Calculated properties

hydroxylated monoclinic HfO2(-111), with 2.3 terminal OH and 2.3 bridging OH per nm², surface Hf atom (bonded to 6 O, and to F of the adsorbate; 1.5 Å below the adsorbate-free surface's top heavy atom) beside reacted SiMe3F (split into C3H9Si (on O) and F (on Hf)), coverage 0.76 per nm² by HSE06 ΔSCF on r²SCAN+rVV10 geometries (remark: its lab check passed, but had no case like this; its calibration, in a metal, may not carry over; other products may be lower; less sure for a transition metal in a compound) -> EB(Hf 4f7/2) (adsorbate-free surface E_vac = 0, calibrated to one experimental line) 21.44 eV